Calculated properties

Within r2SCAN with half a core hole, an O atom (neighbours Ga at 1.84 Å (which has 4 O), Ga at 1.87 Å (5 O), In at 2.39 Å (6 O)) in indium gallium oxide (amorphous, 1 In per 5 Ga) (pristine, quenched model 2, 1 eV broadening, energies calibrated against the measured ZnO peak) (remark: not checked against measurements; a learned potential made the glass) is found to have a σ$_{peak}$ (O K-edge absorption, 1st of 2 peaks) of 1.03 Mb and an oxygen K-edge photoabsorption cross section at peak 2 of 2 of 1.28 Mb.